- otherwise H-covered Si(001)-2×1, with its top layer of Ge, band of the symmetric B-H stretch of BH2 bonded to two Ge (one mode per cell) at the reacting site after the step B2H6(g) → BH3* + BH3(g) (at the two atoms of one dimer (bare Ge and bare Ge)), cell area 2.4 nm²: GGA-PBEsol (remark: the product may have lower forms) mean length of the stretching bonds 1.208 Å